crystal	symmetry	system	functional	remark	result
CdHg2Te3	Pmm2	Sb substituting for Te (site 3 of 4), 8.33% Sb	SCAN	-	computed gap between filled and empty levels 0.000 eV
BiO<sub>2</sub>	P-1, #2	Re substitutional on Bi (ReBi) (6-fold site), substitution level 1/12	HSE06	-	computed gap between filled and empty levels 1.173 eV
ordered In<sub>0.5</sub>Ga<sub>0.5</sub>Se<sub>0.5</sub>Te<sub>0.5</sub>	P6<sub>3</sub>mc, #186	Zn substitutional on In (ZnIn), substitution level 1/8	PBEsol+D3(BJ)	-	computed gap between filled and empty levels 0.000 eV
KAuTe	P63/mmc	Pb substituting for Au, 5.56% Pb	PBEsol	-	computed gap between filled and empty levels 0.000 eV
Zn<sub>3</sub>In<sub>2</sub>Ge<sub>3</sub>N<sub>8</sub>	Pm, #6	As substitutional on N (AsN) (site 2 of 8), substitution level 1/16	PBEsol	-	computed gap between filled and empty levels 0.136 eV
ZnWO4	P2/c	Mn substituting for W, 1 in 4	PBEsol	-	computed gap between filled and empty levels 0.000 eV
tetragonal PbTiO<sub>3</sub>	P4mm, #99	Si substitutional on Pb (SiPb), substitution level 1/8	r2SCAN0	-	computed gap between filled and empty levels 2.442 eV
Pb<sub>2</sub>CdSnS<sub>4</sub>	Pmm2, #25	neutral antisite Sn on the Cd sublattice (SnCd), 32-atom supercell	HISS+SOC	-	computed gap between filled and empty levels 0.198 eV
SnGe3Si	Cm	P substituting for Ge (site 1 of 6), 1 in 18	PBEsol	-	computed gap between filled and empty levels 0.000 eV
ordered In<sub>0.5</sub>Ga<sub>0.5</sub>P	R-3m, #166	neutral antisite In on the P sublattice (InP) (next to 1 P), 32-atom supercell	r²SCAN	-	computed gap between filled and empty levels 0.000 eV
Hg6ZnSe3Te4	Cm	neutral Se-on-Hg antisite (site 5 of 6), 42-atom cell	HSE06	-	computed gap between filled and empty levels 0.120 eV
ordered In<sub>0.5</sub>Ga<sub>0.5</sub>P<sub>0.375</sub>As<sub>0.625</sub>	P3m1, #156	Se substitutional on P (SeP) (next to 3 Ga and 1 In), substitution level 1/9	HSE06	-	computed gap between filled and empty levels 0.000 eV
Si<sub>3</sub>Ge<sub>2</sub>Sn	Pmm2, #25	neutral Si monovacancy (VSi) (site 3 of 6), 24-atom supercell	AM05	-	computed gap between filled and empty levels 0.000 eV
HfPt3S2Se6	Cm	neutral Se-on-S antisite (next to 1 Hf and 2 Pt), 24-atom cell	LDA	-	computed gap between filled and empty levels 0.055 eV
In<sub>2</sub>NAs	P1, #1	neutral F at an interstitial site (F<sub>i</sub>), 24-atom supercell	r2SCAN+D4	-	computed gap between filled and empty levels 0.000 eV
ordered Ga<sub>0.2</sub>Al<sub>0.8</sub>As<sub>0.2</sub>Sb<sub>0.8</sub>	R3m, #160	Si substitutional on Sb (SiSb) (site 3 of 4), substitution level 1/28	r²SCAN	-	computed gap between filled and empty levels 0.000 eV
VMn2Se3	Pm	Os substituting for Mn (8-fold site), 1 in 8	vdW-DF2	doubtful: the moment doesn't fit the electron count, so bands are partly filled on this k-mesh	computed gap between filled and empty levels 0.000 eV
Si<sub>8</sub>C<sub>7</sub>Ge	F-43m, #216	P substitutional on C (PC) (site 2 of 2), substitution level 1/28	PBEsol	doubtful: the moment doesn't fit the electron count, so bands are partly filled on this k-mesh	computed gap between filled and empty levels 0.000 eV
LiCu<sub>2</sub>SbSe<sub>4</sub>	I-42m, #121	Mg substitutional on Sb (MgSb), substitution level 1/4	AM05	-	computed gap between filled and empty levels 0.000 eV
BaCa3Pd	I4mm	Co substituting for Pd, 1 in 5	optPBE-vdW	-	computed gap between filled and empty levels 0.000 eV
MgMnVP<sub>2</sub>O<sub>8</sub>F<sub>2</sub>	P-1, #2	neutral O monovacancy (v<sub>O</sub>) (site 3 of 4), 30-atom supercell	CAM-B3LYP	-	computed gap between filled and empty levels 3.013 eV; net spin moment of the cell 12 μB; largest spin moment on one atom 4.280 μB
Au<sub>4</sub>Hf<sub>2</sub>ZrSn<sub>4</sub>	I-42m, #121	neutral interstitial Au (Au<sub>i</sub>), 33-atom supercell	HSE06	-	computed gap between filled and empty levels 0.000 eV
In<sub>6</sub>NPAs<sub>4</sub>	Pm, #6	neutral Cu at an interstitial site (Cu<sub>i</sub>), 24-atom supercell	r2SCAN+D4	-	computed gap between filled and empty levels 0.000 eV
HgC<sub>4</sub>N<sub>2</sub>H<sub>4</sub>Br<sub>2</sub>	C2/m, #12	neutral Br monovacancy (VBr), 26-atom supercell	DSH	-	computed gap between filled and empty levels 2.259 eV; net spin moment of the cell 1 μB; largest spin moment on one atom 0.355 μB
Pb<sub>3</sub>SnSe<sub>3</sub>Te	P4mm, #99	neutral antisite Pb on the Te sublattice (PbTe), 32-atom supercell	HSE06	-	computed gap between filled and empty levels 0.000 eV
Ag<sub>4</sub>InBi	F-43m, #216	Sn substitutional on In (SnIn), substitution level 1/4	HSE06	-	computed gap between filled and empty levels 0.000 eV
HfMoSb4	Cm	neutral Sb vacancy (next to 1 Hf, 2 Mo and 3 Sb), 48-atom cell	r²SCAN	-	computed gap between filled and empty levels 0.000 eV
ordered In<sub>0.125</sub>Ga<sub>0.875</sub>As<sub>0.375</sub>Sb<sub>0.625</sub>	Pm, #6	neutral Sb monovacancy (VSb) (site 2 of 5), 32-atom supercell	PBEsol	-	computed gap between filled and empty levels 0.000 eV
AlBNP	P3m1, #156	Si substitutional on B (SiB), substitution level 1/9	DSH	-	computed gap between filled and empty levels 0.000 eV
In4Ga2As5Sb	P2	Zn substituting for In, 1 in 8	PBEsol	-	computed gap between filled and empty levels 0.000 eV
Ge3Si2	Imm2	neutral Si interstitial, 30-atom cell	PBEsol	-	computed gap between filled and empty levels 0.000 eV
Cs<sub>7</sub>Fe<sub>4</sub>F<sub>15</sub>	P2<sub>1</sub>/c, #14	Al substitutional on Fe (AlFe) (site 1 of 2), substitution level 1/8	PBEsol	-	computed gap between filled and empty levels 0.000 eV